Simulation summary

According to DFT-LDA, a (100)-oriented surface of La$_{2}$PtPd$_{2}$ (Immm, No. 71) (12.4 Å thin film) (remark: doubtful) has a density of electronic states g(E) within roughly 0.2 eV on either side of the Fermi level of 0.573 states/eV per atom.